Calculated properties

At the DFT-r2SCAN level, interstitial H in amorphous In-Ge-O with an In/Ge atomic ratio of 5/1 (charge -1, as a hydroxyl whose O is bonded to In at 2.22 Å, In at 2.27 Å, In at 2.32 Å, with the next O 1.55 Å from H) (remark: a learned potential made the glass; this method's wavenumbers just missed their lab check) shows a harmonic O–H stretch wavenumber of 2902 1/cm, an O–H bond length of 1.005 Å and a H Bader charge of 0.62 e.